Calculated properties

the Σ59 (7-13)[11-2] symmetric tilt grain boundary in CsCl-type IrAl | RPBE (remark: not checked against measurements) | work of separation: 2.86 J/m2